DFT results

compound	case	theory	remark	ΔEB(Zn 1s, initial state) with respect to the pristine-film Zn average [eV]	initial-state chemical shift of the Zn 1s XPS binding energy from the same atom's defect-free value [eV]
gallium zinc oxide (amorphous, 1 Ga per 5 Zn)	Zn atom (bonded to 4 O; 2.93 Å from the defect) at an O vacancy holding one H (charge +1; as H on metal; the missing O was bonded to 4 Zn; nearest metals Zn at 1.6 Å, Zn at 2.0 Å, Zn at 2.1 Å, Zn at 2.9 Å and Zn at 3.5 Å)	r2SCAN	not checked against measurements; a learned potential made the glass; without the cell's charged background, about 0.2 eV higher per unit of positive charge; with the core hole its sign may differ	-0.26	-0.19